{"formula": "glassy cobalt-iron-phosphorus (48 at.% Co, 38 at.% Fe and 14 at.% P)", "xc": "r2SCAN", "remark": "a learned potential made the glass", "density ρ [g/cm^3]": 7.835, "average CN": 12.4, "mean nearest-neighbour bond distance [Å]": 2.536, "formation energy per atom (E_form) [eV per atom]": -0.0636}
{"formula": "germanium-arsenic-selenium-sulfur glass (24 at.% Ge, 24 at.% As, 7.8 at.% Se and 44.2 at.% S)", "xc": "a learned potential", "density ρ [g/cm^3]": 3.345, "atomic number density ρ0 [atoms/nm³]": 36.14, "mean coordination number (MCN)": 2.714}
{"formula": "germanium-tellurium-sulfur glass (44 at.% Ge, 17 at.% Te and 39 at.% S)", "xc": "r2SCAN+rVV10", "remark": "a learned potential made the glass", "density ρ [g/cm^3]": 4.043, "Young modulus [GPa]": 25.7, "average CN": 2.85, "mean nearest-neighbour bond distance [Å]": 2.416, "formation energy per atom (E_form) [eV per atom]": -0.131}
{"formula": "germanium-silicon-tellurium-sulfur glass (22 at.% Ge, 11 at.% Si, 22.1 at.% Te and 44.9 at.% S)", "xc": "a learned potential", "density ρ [g/cm^3]": 3.247, "atomic number density ρ0 [atoms/nm³]": 31.71, "mean coordination number (MCN)": 2.678}